At the PET-OMat-S (machine-learned potential) level, PdNi in P4/nmm shows an elastic constant C44 of 102.6 GPa, a Hill-averaged Poisson ratio of 0.339, a polycrystalline longitudinal sound velocity of 5.032 km s⁻¹, an aggregate shear-wave velocity V_S of 2.482 km s⁻¹ and a Debye temperature from elastic wave velocities of 351.9 K.
According to GGA-PBEsol, Hf₂Co in Fm-3m has an elastic constant C44 of 5.99 GPa and a Hill-averaged Poisson ratio of 0.419.
At the SevenNet-l3i5 (machine-learned potential) level, HfSiC₂ in R3m (remark: doubtful: the cell is unstable against strain in DFT) shows an elastic constant C44 of 35.89 GPa, a Hill-averaged Poisson ratio of 0.339, a polycrystalline longitudinal sound velocity of 5.908 km s⁻¹, an aggregate shear-wave velocity V_S of 2.915 km s⁻¹ and a Debye temperature from elastic wave velocities of 408.4 K.
At the SevenNet-l3i5 (machine-learned potential) level, Hg₃S₂Se in P3m1 shows an elastic constant C44 of 11.29 GPa, a Hill-averaged Poisson ratio of 0.373, a polycrystalline longitudinal sound velocity of 2.961 km s⁻¹, an aggregate shear-wave velocity V_S of 1.335 km s⁻¹ and a Debye temperature from elastic wave velocities of 147.0 K.
According to SevenNet-l3i5 (machine-learned potential), wurtzite magnesium telluride has an elastic constant C44 of 10.39 GPa, a Hill-averaged Poisson ratio of 0.345, a polycrystalline longitudinal sound velocity of 3.544 km s⁻¹, an aggregate shear-wave velocity V_S of 1.724 km s⁻¹ and a Debye temperature from elastic wave velocities of 177.1 K.
According to PET-OMAD-S (machine-learned potential), Zn₄SeTe₃ in P3m1 has an elastic constant C44 of 20.03 GPa, a Hill-averaged Poisson ratio of 0.295, a polycrystalline longitudinal sound velocity of 3.825 km s⁻¹, an aggregate shear-wave velocity V_S of 2.063 km s⁻¹ and a Debye temperature from elastic wave velocities of 229.6 K.
According to PET-MAD-S 1.6 (machine-learned potential), W₃Ti₃Sb₂ in R32 has an elastic constant C44 of 105.2 GPa.
According to PET-OMAD-S (machine-learned potential), AlIn₄AsSb₄ in R3m has an elastic constant C44 of 20.50 GPa, a Hill-averaged Poisson ratio of 0.286, an estimated Vickers hardness (empirical correlation) of 3.522 GPa, a polycrystalline longitudinal sound velocity of 3.792 km s⁻¹, an aggregate shear-wave velocity V_S of 2.076 km s⁻¹ and a Debye temperature from elastic wave velocities of 216.7 K.
According to SevenNet-l3i5 (machine-learned potential), ZnLa₆SiC₂ in P4/mmm has an elastic constant C44 of 18.75 GPa.
At the MACE-MPA-0 (machine-learned potential) level, NiIrNb₂Si₂ in R-3m shows an elastic constant C44 of 49.46 GPa, a Hill-averaged Poisson ratio of 0.361, a polycrystalline longitudinal sound velocity of 4.769 km s⁻¹, an aggregate shear-wave velocity V_S of 2.222 km s⁻¹ and a Debye temperature from elastic wave velocities of 293.2 K.
At the SevenNet-l3i5+D3(BJ) (machine-learned potential) level, InGaS2 in P63mc shows an elastic constant C44 of 6.62 GPa.
According to PET-OMat-S (machine-learned potential), Al₂W₃Ti₃C₄ in P3m1 has an elastic constant C44 of 145.1 GPa.
According to GGA-PBEsol, B2 MgAg has an elastic constant C44 of 62.36 GPa. When MgAg (Pm-3m) is measured, the C44 is 49.4 GPa (beta', single crystal, 200 K).
At the GFN1-xTB (tight binding) level, In5AlN6 in P31m shows an elastic constant C44 of 25.66 GPa, a Hill-averaged Poisson ratio of 0.325, an estimated Vickers hardness (empirical correlation) of 4.756 GPa, a polycrystalline longitudinal sound velocity of 4.593 km s⁻¹, an aggregate shear-wave velocity V_S of 2.340 km s⁻¹ and a Debye temperature from elastic wave velocities of 306.8 K.
According to PET-OMat-S (machine-learned potential), B2NP in P3m1 has an elastic constant C44 of 164.2 GPa, a Hill-averaged Poisson ratio of 0.192, an estimated Vickers hardness (empirical correlation) of 25.07 GPa, a polycrystalline longitudinal sound velocity of 11.75 km s⁻¹, an aggregate shear-wave velocity V_S of 7.250 km s⁻¹ and a Debye temperature from elastic wave velocities of 1155 K.
At the GGA-PBEsol level, SnAg₂Li in Fm-3m (in the LiPd₂Sn lattice) shows an elastic constant C44 of 68.35 GPa and a Hill-averaged Poisson ratio of 0.404.
According to MACE-MPA-0 (machine-learned potential), PbCdSeTe in R3m has an elastic constant C44 of 15.56 GPa, a Hill-averaged Poisson ratio of 0.326, a polycrystalline longitudinal sound velocity of 2.785 km s⁻¹, an aggregate shear-wave velocity V_S of 1.417 km s⁻¹ and a Debye temperature from elastic wave velocities of 153.2 K.
According to PET-OMat-S (machine-learned potential), L10 manganese aluminum has an elastic constant C44 of 119.1 GPa.
At the Stillinger-Weber (force field) level, HgCdZn₂Te₄ in P-42m shows an elastic constant C44 of 19.76 GPa.
According to r²SCAN, columbium carbide (NbC) in Fm-3m (in the VC lattice) has an elastic constant C44 of 220.4 GPa, a Hill-averaged Poisson ratio of 0.295, a polycrystalline longitudinal sound velocity of 11.08 km s⁻¹, an aggregate shear-wave velocity V_S of 5.972 km s⁻¹ and a Debye temperature from elastic wave velocities of 956.9 K. In the lab, unstrained NbC (NaCl type, Fm-3m) shows a Debye temperature of 740 K (from elastic constants). In the lab, unstrained NbC (fcc, Fm-3m) shows a Poisson's ratio of 0.21.
At the SevenNet-l3i5 (machine-learned potential) level, Nb₅P₆ in P6₃/mcm shows an elastic constant C44 of 73.10 GPa.
According to PET-OMat-S (machine-learned potential), SnPb2SeTe2 in P-3m1 has an elastic constant C44 of 34.20 GPa, a Hill-averaged Poisson ratio of 0.290, a polycrystalline longitudinal sound velocity of 3.041 km s⁻¹, an aggregate shear-wave velocity V_S of 1.655 km s⁻¹ and a Debye temperature from elastic wave velocities of 171.7 K.
At the MACE-MPA-0 (machine-learned potential) level, Sn₂Cu₃Co₃ in R-3m shows an elastic constant C44 of 33.15 GPa.
At the PET-OMat-S (machine-learned potential) level, Ni₃Co₂Fe₄Mn in P4mm shows an elastic constant C44 of 114.9 GPa, a Hill-averaged Poisson ratio of 0.276, a polycrystalline longitudinal sound velocity of 5.373 km s⁻¹, an aggregate shear-wave velocity V_S of 2.987 km s⁻¹ and a Debye temperature from elastic wave velocities of 444.0 K.